According to DFT (LDA), MgIn8Se7 (Cm, no. 8) (middle pair) (remark: doubtful: it includes the strain energy of another functional's geometry) has an interaction energy of the pair (negative for attraction) of -0.292 eV.

According to DFT-HSE06, Nb2PbLi5O8 (P2, no. 3) (middle pair) (remark: doubtful: it includes the strain energy of another functional's geometry) has an interaction energy of the pair (negative for attraction) of -0.525 eV.

At the r2SCAN+rVV10 level, Ca2Rh2In7Sn (Pmm2) (middle pair) (remark: doubtful: the cell, or its vacuum, may be too small for this result) shows an interaction energy of the pair (negative for attraction) of 0.149 eV.

According to r2SCAN+rVV10, ZnNi2Co3Si9 (C2/m, no. 12) (short dopant–dopant distance) (remark: doubtful: it includes the strain energy of another functional's geometry) has an interaction energy of the pair (negative for attraction) of 0.083 eV.

At the PET-OMAD-S (machine-learned potential) level, W6ZrB7 (P-1, no. 2) (short dopant–dopant distance) shows an interaction energy of the pair (negative for attraction) of 0.089 eV.

At the MACE-MPA-0 (machine-learned potential) level, Sn3ZrS5BrTe2 (P1, no. 1) (middle pair) shows an interaction energy of the pair (negative for attraction) of -0.124 eV.

At the PBEsol+D3(BJ) level, Mg6Cd9Bi2Se13 (P1) (close pair) (remark: doubtful: it includes the strain energy of another functional's geometry) shows an interaction energy of the pair (negative for attraction) of -1.219 eV.

At the DFT-PBEsol level, MoGe5N8 (Pmna, no. 53) (two solute atoms far from each other) (remark: doubtful) shows an interaction energy of the pair (negative for attraction) of -0.286 eV.